G0W0 from r²SCAN predicts that KNaAl2Te2S2 (space group P-1) has a calculated E_g (G0W0) of 4.13 eV.
G0W0 from r²SCAN gives NaAlTe2 (space group I-42d) (against: water) a calculated E_g (G0W0) of 3.77 eV.